With r2SCAN+rVV10 on rescaled r2SCAN geometries, we obtain for a neutral Al vacancy in Ti2AlC (P63/mmc) (removed Al referred to the pure element) (remark: not checked against measurements) an E_f of 3.2 eV.